Simulation summary

## dissociative electron capture by gaseous SI2 to give SI + I⁻
r²SCAN-D4//ωB97X-D3(BJ) results
remark: not checked against measurements
thermochemical onset at 0 K: -1.46 eV

## the gas-phase ion-pair formation e⁻ + HfF4(C2H4) → HfF4⁻ + C2H4⁺ + e⁻
r²SCAN-D4//ωB97X-D3(BJ) results
remark: not checked against measurements
thermochemical onset at 0 K: 10.10 eV

## dissociative (e,2e) reaction of gas-phase CrO2H2 leading to neutral CrO2H and the H⁺ ion
r²SCAN-D4//ωB97X-D3(BJ) results
remark: not checked against measurements; the double hybrid and the other functionals disagree
thermochemical onset at 0 K: 15.95 eV

## the gas-phase ion-pair formation e⁻ + SiH3(NEt2) → SiH2(NEt2)⁺ + H⁻ + e⁻
CCSD(T)//ωB97X-D3(BJ) results
remark: not checked against measurements
thermochemical onset at 0 K: 9.14 eV

## gas-phase electron–SiH2(NH2)2 collision process yielding the SiH(NH2)2⁺ fragment ion, a neutral H atom and 2 free electrons
B2GP-PLYP-D3(BJ)//ωB97X-D3(BJ) results
remark: not checked against measurements
thermochemical onset at 0 K: 9.68 eV

## the gas-phase dissociative ionization e⁻ + BCl(OH2) → BCl + H2O⁺ + 2 e⁻
PBE0-D3(BJ)//ωB97X-D3(BJ) results
remark: not checked against measurements
thermochemical onset at 0 K: 12.54 eV

## the gas-phase ion-pair formation e⁻ + SiEt2 → SiEt⁺ + C2H5⁻ + e⁻
r²SCAN-D4//ωB97X-D3(BJ) results
remark: not checked against measurements
thermochemical onset at 0 K: 10.00 eV

## the gas-phase dissociative electron attachment e⁻ + SnClBr → SnCl⁻ + Br
r²SCAN-D4//ωB97X-D3(BJ) results
remark: not checked against measurements
thermochemical onset at 0 K: 2.01 eV

## gas-phase dissociative ionization e⁻ + VO(OiPr)2 → V(OiPr)2 + O⁺ + 2 e⁻
B2GP-PLYP-D3(BJ)//ωB97X-D3(BJ) results
remark: not checked against measurements
thermochemical onset at 0 K: 19.99 eV

## gas-phase dissociative ionization e⁻ + BCl3(NHMe2) → BCl2(NHMe2) + Cl⁺ + 2 e⁻
B2GP-PLYP-D3(BJ)//ωB97X-D3(BJ) results
remark: not checked against measurements
thermochemical onset at 0 K: 17.80 eV

## gas-phase dissociative electron attachment e⁻ + ZrCp(NMe2)3 → ZrCp(NMe2)2 + NMe2⁻
PBE0-D3(BJ)//ωB97X-D3(BJ) results
remark: not checked against measurements
thermochemical onset at 0 K: 3.01 eV

## the gas-phase ion-pair formation e⁻ + CuCl(OH) → CuCl⁺ + OH⁻ + e⁻
PBE0-D3(BJ)//ωB97X-D3(BJ) results
remark: not checked against measurements
thermochemical onset at 0 K: 10.96 eV

## gas-phase dissociative ionization e⁻ + ZrCl4(OMe2) → ZrCl4 + Me2O⁺ + 2 e⁻
B2GP-PLYP-D3(BJ)//ωB97X-D3(BJ) results
remark: not checked against measurements
thermochemical onset at 0 K: 10.63 eV

## gas-phase dissociative electron attachment e⁻ + HfH(vinyl)3 → Hf(vinyl)3⁻ + H
ωB97M-V//ωB97X-D3(BJ) results
remark: not checked against measurements
thermochemical onset at 0 K: 3.11 eV

## gas-phase dissociative ionization e⁻ + disilazane → NSi2H6⁺ (rearranged) + H + 2 e⁻
ωB97M-V//ωB97X-D3(BJ) results
remark: not checked against measurements
thermochemical onset at 0 K: 10.40 eV

## the gas-phase dissociative electron attachment e⁻ + SiF2(SH) → SiF2⁻ + SH
PBE0-D3(BJ)//ωB97X-D3(BJ) results
remark: not checked against measurements
thermochemical onset at 0 K: 1.50 eV

## gas-phase dissociative ionization e⁻ + CuCl(py) → Cu(py)⁺ + Cl + 2 e⁻, py: pyridine
PBE0-D3(BJ)//ωB97X-D3(BJ) results
remark: not checked against measurements
thermochemical onset at 0 K: 10.43 eV

## dissociative electron capture by gaseous InFI2 to give InI2 + F⁻
B2GP-PLYP-D3(BJ)//ωB97X-D3(BJ) results
remark: not checked against measurements
thermochemical onset at 0 K: 1.01 eV

## gas-phase dissociative electron attachment e⁻ + MgMe(OH) → MgMe⁻ + OH
ωB97M-V//ωB97X-D3(BJ) results
remark: not checked against measurements
thermochemical onset at 0 K: 3.91 eV

## gas-phase dissociative electron attachment e⁻ + AcOEt → CH3C(O)OCH2 + CH3⁻, parent molecule: ethyl acetate
PBE0-D3(BJ)//ωB97X-D3(BJ) results
remark: not checked against measurements; a structure keeps a stray imaginary mode
thermochemical onset at 0 K: 3.74 eV

## the gas-phase dissociative ionization e⁻ + YCl3(NH3) → YCl3⁺ + NH3 + 2 e⁻
PBE0-D3(BJ)//ωB97X-D3(BJ) results
remark: not checked against measurements
thermochemical onset at 0 K: 11.86 eV

## dissociative ionization of gaseous FeCl by electron impact to form Fe⁺ + Cl + 2 e⁻
B2GP-PLYP-D3(BJ)//ωB97X-D3(BJ) results
remark: not checked against measurements; a ground state's spin is unsure
thermochemical onset at 0 K: 11.19 eV

## gas-phase dissociative electron attachment e⁻ + Si(OtBu) → Si⁻ + OtBu
r²SCAN-D4//ωB97X-D3(BJ) results
remark: not checked against measurements
thermochemical onset at 0 K: 2.93 eV

## gas-phase dipolar dissociation e⁻ + Sn(NH2) → Sn⁺ + NH2⁻ + e⁻
ωB97M-V//ωB97X-D3(BJ) results
remark: not checked against measurements
thermochemical onset at 0 K: 9.39 eV

## gas-phase dissociative electron attachment e⁻ + ScCl2(OMe) → ScCl2 + OCH3⁻
CCSD(T)//ωB97X-D3(BJ) results
remark: not checked against measurements
thermochemical onset at 0 K: 3.97 eV

## gas-phase dissociative ionization e⁻ + Zr(OEt)2 → Zr(OEt)⁺ + OEt + 2 e⁻
PBE0-D3(BJ)//ωB97X-D3(BJ) results
remark: not checked against measurements; a ground state's spin is unsure; a structure keeps a stray imaginary mode
thermochemical onset at 0 K: 10.55 eV

## the gas-phase dissociative ionization e⁻ + FeF3 → FeF2⁺ + F + 2 e⁻
PBE0-D3(BJ)//ωB97X-D3(BJ) results
remark: not checked against measurements
thermochemical onset at 0 K: 14.19 eV

## gas-phase electron–NbH2 collision process yielding the NbH⁺ fragment ion, a neutral H atom and 2 free electrons
ωB97M-V//ωB97X-D3(BJ) results
remark: not checked against measurements
thermochemical onset at 0 K: 9.68 eV

## gas-phase ion-pair formation e⁻ + MgCl(NHMe) → Mg(NHMe)⁺ + Cl⁻ + e⁻
CCSD(T)//ωB97X-D3(BJ) results
remark: not checked against measurements
thermochemical onset at 0 K: 8.32 eV

## the gas-phase ion-pair formation e⁻ + AlMe3(AsH3) → AlMe2(AsH3)⁺ + CH3⁻ + e⁻
ωB97M-V//ωB97X-D3(BJ) results
remark: not checked against measurements
thermochemical onset at 0 K: 8.77 eV

## gas-phase dissociative ionization e⁻ + GaH(NMe2) → GaH + NMe2⁺ + 2 e⁻
ωB97M-V//ωB97X-D3(BJ) results
remark: not checked against measurements; a ground state's spin is unsure; the ion is taken intact, though it has a lower isomer
thermochemical onset at 0 K: 10.36 eV

## dissociative electron capture by gaseous GaCl2(PH3) to give GaCl(PH3) + Cl⁻
B2GP-PLYP-D3(BJ)//ωB97X-D3(BJ) results
remark: not checked against measurements
thermochemical onset at 0 K: -1.18 eV